r²SCAN gives Pd₂₁Ge₈ [I4₁/a, No. 88] (remark: metallic, and in good metals electrons carry most of the heat) a Pugh ratio (K/G) of 5.06, a longitudinal wave velocity of 4.45 km/s, a transverse speed of sound of 1.76 km/s, an average sound velocity of 2.00 km/s, a Debye temperature θD of 241 K and a κ_min of 0.73 W m⁻¹ K⁻¹.